Calculated properties

## baddeleyite-type HfO2, Mo interstitial defect, charge +3, spin 1/2, about C1 symmetry, nucleus: Hf with 7 O at 2.06 to 2.21 Å, 2.89 Å from the atom with the most spin
HSE06 results
Voronoi spin population of the atom: 0.045 electrons
site-projected net spin of p character (PAW sphere): 0.001 electrons
Nd↑ − Nd↓ in the atom's PAW sphere: 0.032 electrons

## diamond cubic Si in Fd-3m, Ni on Si's site, charge -1, spin 1/2, about Cs symmetry, nucleus: Si with 4 Si at 2.35 to 2.40 Å, 3.64 Å from the atom with the most spin, mean of 4 alike
HSE06 results
remark: not the lowest state that a search found; the ground state is unsure
Voronoi spin population of the atom: 0.016 electrons
s-projected spin magnetization within the atom's PAW sphere: 0.002 electrons
site-projected net spin of p character (PAW sphere): 0.006 electrons

## 4H-SiC in P63mc, defect pair of C-site F and a Si vacancy defect, 4H polytype, charge 0, spin 1/2, on the hexagonal site of C and the quasi-cubic site of Si, about C1 symmetry, nucleus: Si with 4 C at 1.83 to 1.90 Å, 1.83 Å from the atom with the most spin, the 2nd highest in isotropic coupling's size of 3 such
HSE06 results
Voronoi spin population of the atom: 0.004 electrons
s-projected spin magnetization within the atom's PAW sphere: -0.003 electrons
site-projected net spin of p character (PAW sphere): -0.008 electrons
Nd↑ − Nd↓ in the atom's PAW sphere: 0.009 electrons